{"formula": "ordered Ge₀.₅Si₀.₅O₂", "sg": "#3", "case": "-1.5% uniaxial deformation along [001]", "xc": "rigid-ion Morse (force field)", "strain energy Es [meV per atom]": 0.548, "applied uniaxial stress (σ > 0 for tension) [GPa]": -0.791}
{"formula": "C", "sg": "#227", "experiment": "band gap = 5.6 eV (diamond)", "xc": "HSE06 hybrid DFT", "calculated band gap [eV]": 5.3}